Calculated properties

According to LAK on r2SCAN geometries, a Zn atom (with a share of the trapped electrons; neighbours O at 1.94 and 2.07 Å; nearest metal Ga at 2.51 Å; 1.57 Å from the defect) at an O vacancy (charge 0; the missing O was bonded to 1 In, 1 Ga and 1 Zn; nearest metals Zn at 1.6 Å, Ga at 1.8 Å, In at 2.5 Å, Zn at 2.6 Å and In at 3.1 Å) in amorphous InGaZnO4 of low density (5.24 g/cm³) (remark: such values missed their lab check; a learned potential made the glass) has a C_Q(⁶⁷Zn) of 34.4 MHz and a η (EFG) of 0.82.